Compound  System  Method  Remark  Initial-state O 1s binding-energy shift (relative to its element's mean in the defect-free film) [eV]  Initial-state O 1s binding-energy shift (relative to the same atom without the defect) [eV]
low-density amorphous InGaZnO$_4$ (5.53 g/cm³)  O atom (bonded to 1 In, 1 Ga and 1 Zn; 3.38 Å from the defect) at an O vacancy (charge 0; the missing O was bonded to 1 In, 1 Ga and 1 Zn; nearest metals Zn at 1.4 Å, Ga at 1.7 Å, In at 1.9 Å, Zn at 2.8 Å and Zn at 3.4 Å)  DFT-r2SCAN  not checked against measurements; a learned potential made the glass; with the core hole its sign may differ  -0.13  0.06